Calculated properties

formula & symmetry & system & theory & remark & result \\
\hline
yttrium scandium indium nitride YSc$_{2}$InN$_{4}$ & I$\bar{4}$m2, no. 119 & Si at the N position (next to 2 In, 3 Sc and 1 Y), site fraction 1/16 & DFT-r2SCAN & doubtful & net μ$_{spin}$ per cell 0.333 Bohr magnetons; largest on-site spin moment 0.064 Bohr magnetons \\
inverse spinel Ga$_{2}$MgO$_{4}$ & Imma, no. 74 & Ti at the Ga position (6-fold site), site fraction 1/8 & DFT-PBEsol & doubtful: the moment doesn't fit the electron count, so bands are partly filled on this k-mesh & net μ$_{spin}$ per cell 0.737 Bohr magnetons; largest on-site spin moment 0.626 Bohr magnetons \\
sodium lithium fluoride Na$_{2}$LiF$_{3}$ & P$\bar{3}$m1, no. 164 & Mn at the Li position, site fraction 1/4 & DFT (LDA) & doubtful: the moment doesn't fit the electron count, so bands are partly filled on this k-mesh & net μ$_{spin}$ per cell 4.427 Bohr magnetons; largest on-site spin moment 4.047 Bohr magnetons \\
Zr$_{3}$Ge$_{3}$N$_{8}$ & R3, no. 146 & C at the N position (next to 3 Ge), site fraction 1/16 & LAK & - & net μ$_{spin}$ per cell 1 Bohr magnetons; largest on-site spin moment 0.453 Bohr magnetons \\
2H-MoTe2 & P63/mmc & Fe substituting for Mo, under +2% of biaxial strain in the (0001) plane, 1 in 8 & r²SCAN+rVV10 & - & net μ$_{spin}$ per cell 2 Bohr magnetons; largest on-site spin moment 2.563 Bohr magnetons \\
HfSiC$_{2}$ & P3m1, no. 156 & La at the Hf position (site 3 of 3), site fraction 1/12 & rSCAN & - & net μ$_{spin}$ per cell 1 Bohr magnetons; largest on-site spin moment 0.375 Bohr magnetons \\
magnesium zinc oxide Mg$_{5}$ZnO$_{6}$ & C2/m, no. 12 & N at the O position (next to 5 Mg and 1 Zn), N doping level: 8.33% & DFT-PBE & - & net μ$_{spin}$ per cell 0.999 Bohr magnetons \\
HfTiV2O8 & Cm & neutral V vacancy (5-fold site), 36-atom cell & DFT-PBEsol & - & net μ$_{spin}$ per cell 1 Bohr magnetons; largest on-site spin moment 0.454 Bohr magnetons \\
Li16Nb2N8O & R-3 & Pb substituting for Li (next to 5 Li and 4 N), 1 in 16 & DFT-PBE & doubtful: the moment doesn't fit the electron count, so bands are partly filled on this k-mesh & net μ$_{spin}$ per cell 0.875 Bohr magnetons; largest on-site spin moment 0.136 Bohr magnetons \\
ordered Mg$_{0.6}$Zn$_{0.4}$O & I4/mmm, no. 139 & neutral Zn vacancy defect, 50 atoms per supercell & DFT-PBEsol & doubtful: the moment doesn't fit the electron count, so bands are partly filled on this k-mesh & net μ$_{spin}$ per cell 0.667 Bohr magnetons; largest on-site spin moment 0.085 Bohr magnetons \\
Ru-Al compound RuAl$_{2}$ & I4/mmm, no. 139 & neutral Al on the Ru site, 27 atoms per supercell & DFT-PBE & doubtful & net μ$_{spin}$ per cell 0.006 Bohr magnetons; largest on-site spin moment 0.001 Bohr magnetons \\
ordered Rb$_{0.5}$K$_{0.5}$H & R$\bar{3}$m, no. 166 & Ba at the K position, site fraction 1/7 & HSEsol & doubtful & net μ$_{spin}$ per cell 1 Bohr magnetons \\
A-type Sc$_{2}$O$_{3}$ & - & N at the O position (6-fold site), N doping level: 16.7% & DFT-PBEsol & - & net μ$_{spin}$ per cell 0.997 Bohr magnetons \\
cubic GaP & - & neutral P vacancy defect, 32 atoms per supercell & DFT-PBE & doubtful & net μ$_{spin}$ per cell 0.333 Bohr magnetons; largest on-site spin moment 0.049 Bohr magnetons \\
ordered Hf$_{0.5}$Zr$_{0.5}$S$_{2}$ & P$\bar{3}$m1, no. 164 & Sb at the S position (next to 3 Hf), site fraction 1/16 & PBE+D3(BJ) & doubtful & net μ$_{spin}$ per cell 0.479 Bohr magnetons; largest on-site spin moment 0.101 Bohr magnetons \\
alpha-cristobalite SiO$_{2}$ & - & B at the Si position, B doping level: 12.5% & DFT-PBE & - & net μ$_{spin}$ per cell 1 Bohr magnetons; largest on-site spin moment 0.142 Bohr magnetons \\
ordered ZnS$_{0.5}$Se$_{0.5}$ & R3m, no. 160 & In at the Zn position (next to 3 S and 1 Se), site fraction 1/14 & DFT (LDA) & doubtful: the moment doesn't fit the electron count, so bands are partly filled on this k-mesh & net μ$_{spin}$ per cell 0.780 Bohr magnetons; largest on-site spin moment 0.231 Bohr magnetons \\
Al$_{2}$NP & R3m, no. 160 & neutral N self-interstitial, 28 atoms per supercell & DFT-PBE & doubtful: the moment doesn't fit the electron count, so bands are partly filled on this k-mesh & net μ$_{spin}$ per cell 0.552 Bohr magnetons; largest on-site spin moment 0.047 Bohr magnetons \\
lanthanum tantalum oxide LaTaO$_{4}$ & C2/c, no. 15 & neutral La vacancy defect, 24 atoms per supercell & DFT-PBEsol & - & net μ$_{spin}$ per cell 3 Bohr magnetons; largest on-site spin moment 0.510 Bohr magnetons \\
ordered In$_{1.5}$Al$_{0.5}$O$_{3}$ & R3, no. 146 & Hg at the In position (site 3 of 3), site fraction 1/12 & DFT-PBE & - & net μ$_{spin}$ per cell 1 Bohr magnetons; largest on-site spin moment 0.117 Bohr magnetons \\
ordered Zn$_{0.5}$Cd$_{0.5}$CO$_{3}$ & R$\bar{3}$, no. 148 & neutral C vacancy defect, 40 atoms per supercell & DFT-PBEsol & doubtful: the cell isn't fully relaxed & net μ$_{spin}$ per cell 2 Bohr magnetons; largest on-site spin moment 0.604 Bohr magnetons \\
magnesium oxide MgO & I4/mmm, no. 139 & F at the O position, -1.2% biaxial strain in the (001) plane, 1/16 doping & DFT-PBE & doubtful & net μ$_{spin}$ per cell 0.338 Bohr magnetons; largest on-site spin moment 0.006 Bohr magnetons \\
Co-Ni-Al compound CoNi$_{3}$Al$_{4}$ & Im$\bar{3}$m, no. 229 & neutral Al vacancy defect, 32 atoms per supercell & DFT-r2SCAN & doubtful & net μ$_{spin}$ per cell 5.921 Bohr magnetons \\
gallium aluminum arsenide GaAl$_{2}$As$_{3}$ & P3m1, no. 156 & neutral As vacancy defect (next to 4 Al), 24 atoms per supercell & DFT (LDA) & doubtful: the moment doesn't fit the electron count, so bands are partly filled on this k-mesh & net μ$_{spin}$ per cell 0.777 Bohr magnetons; largest on-site spin moment 0.047 Bohr magnetons \\